Task: estimate the r²SCAN+rVV10 result for FeNb2Te3S3 (No. 8) (remark: doubtful: it includes the strain energy of another functional's geometry).
Answer: E_mix (ref. FeNb2S6 and FeNb2Te6, both C2/m) 0.797 meV/atom